Simulation summary

Cu4 cluster on H-terminated Si(111) (one H per top Si atom), lowest flat-lying form | r²SCAN+rVV10 | minimum Cu–Cu distance within the cluster: 2.24 Å | distance to the nearest surface H atom: 1.60 Å | cluster net charge from Bader analysis: -0.01 e | total Hirshfeld spin moment of the cluster: 0.0 μB | E<sub>adh</sub> (vs. isolated cluster at its as-adsorbed geometry, positive if bound): 3.51 eV
a 5-atom Cu cluster on Co(0001), lowest heaped or upright form | RPBE | minimum Cu–Cu distance within the cluster: 2.48 Å | distance to the nearest surface Co atom: 2.45 Å | cluster net charge from Bader analysis: -0.05 e | total Hirshfeld spin moment of the cluster: 0.0 μB | E<sub>adh</sub> (vs. isolated cluster at its as-adsorbed geometry, positive if bound): 6.52 eV